DFT results

According to rev-vdW-DF2, Ge₂Se₃ [P3̄m1, trigonal] has a formation energy of -0.2 eV/atom.